{"formula": "Ra4Ba4PtHf7O24", "sg": "P-3m1", "xc": "r²SCAN+rVV10", "shear elastic modulus [GPa]": 78, "Young's modulus [GPa]": 200}